Simulation summary

Compound & Symmetry & System & Functional & Remark & Result \\
\hline
4H-SiC & P6$_3$mc & Ti$_{Si}$-N$_{C}$ complex, in its lowest form at each charge & HSE06 & not checked against measurements & minimum principal component of the elastic dipole tensor, charge state +1, Fermi level at the valence band maximum (positive for expansion) -4.5 eV; median eigenvalue of P$_{ij}$ for q = +1 and E$_F$ = E$_v$ (positive = lattice expansion) 4.1 eV; maximum principal elastic dipole, charge +1, E$_F$ − E$_{VBM}$ = 0 (positive for expansion) 9.9 eV \\
hexagonal La2O3 & P-3m1 & Hf on La's site next to a vacancy of O, in its lowest form at each charge & r²SCAN & the supercell may bias an open shell's anisotropy; not checked against measurements & minimum principal component of the elastic dipole tensor, charge state +2, Fermi level at the valence band maximum (positive for expansion) -14.0 eV; median eigenvalue of P$_{ij}$ for q = +2 and E$_F$ = E$_v$ (positive = lattice expansion) -13.9 eV; maximum principal elastic dipole, charge +2, E$_F$ − E$_{VBM}$ = 0 (positive for expansion) -0.9 eV \\
wurtzite AlN & P6$_3$mc & Hf$_{Al}$-Ga$_{Al}$ complex, in its lowest form at each charge & HSE06 & not checked against measurements & lowest principal elastic dipole moment at charge 0 (positive sign: defect expands the lattice) 14.0 eV; intermediate principal elastic dipole component, charge 0 (sign convention: positive = expansive) 15.4 eV; largest eigenvalue of the defect force-dipole tensor at charge 0 (positive when the defect expands the lattice) 16.7 eV \\
monoclinic ZrO$_2$ & P2$_1$/c & Ta$_{Zr}$-Si$_{Zr}$ complex, in its lowest form at each charge & r²SCAN & not checked against measurements & minimum principal component of the elastic dipole tensor, charge state +1, Fermi level at the valence band maximum (positive for expansion) -21.2 eV; median eigenvalue of P$_{ij}$ for q = +1 and E$_F$ = E$_v$ (positive = lattice expansion) -3.5 eV; maximum principal elastic dipole, charge +1, E$_F$ − E$_{VBM}$ = 0 (positive for expansion) -0.8 eV \\
rocksalt ZrN & Fm$\bar{3}$m & V$_{N}$-F$_{N}$ complex, in the lowest form on its migration path & r²SCAN & not checked against measurements & P$_{min}$, lowest principal value of the elastic dipole tensor P$_{ij}$ (P > 0 for expansion) 5.2 eV; intermediate eigenvalue of the elastic dipole tensor (positive for lattice expansion) 7.3 eV; largest eigenvalue of the defect force-dipole tensor (positive when the defect expands the lattice) 7.5 eV \\
bixbyite In$_2$O$_3$ & - & Ga$_{In}$-Ga$_{In}$ complex, in its lowest form at each charge & DD-r2SCAN & the pair may not be bound; not checked against measurements & lowest principal elastic dipole moment at charge 0 (positive sign: defect expands the lattice) -20.4 eV; intermediate principal elastic dipole component, charge 0 (sign convention: positive = expansive) -19.8 eV; largest eigenvalue of the defect force-dipole tensor at charge 0 (positive when the defect expands the lattice) -16.1 eV \\
sinoite (Si$_2$N$_2$O) & - & V$_{O}$-N$_{O}$ complex, in its lowest form at each charge & r²SCAN & not checked against measurements & minimum principal component of the elastic dipole tensor, charge state -1, Fermi level at the valence band maximum (positive for expansion) -7.9 eV; median eigenvalue of P$_{ij}$ for q = -1 and E$_F$ = E$_v$ (positive = lattice expansion) -4.1 eV; maximum principal elastic dipole, charge -1, E$_F$ − E$_{VBM}$ = 0 (positive for expansion) 0.2 eV \\
wurtzite ZnO & P6$_3$mc & Br$_{O}$ center, in its lowest form at each charge & DD-r2SCAN & not checked against measurements & minimum principal component of the elastic dipole tensor, charge state +1, Fermi level at the valence band maximum (positive for expansion) 16.5 eV; median eigenvalue of P$_{ij}$ for q = +1 and E$_F$ = E$_v$ (positive = lattice expansion) 17.5 eV; maximum principal elastic dipole, charge +1, E$_F$ − E$_{VBM}$ = 0 (positive for expansion) 17.5 eV \\